According to DFT-PBEsol, TiWCo6 in P-6m2, no. 187 (remark: without LO-TO splitting) has a maximum zone-center phonon frequency (no LO-TO splitting) of 319 cm⁻¹. At the DFT-PBEsol level, RbKMg2F6 in Fm-3m, no. 225 shows a ΔH_f of -3.30 eV/atom.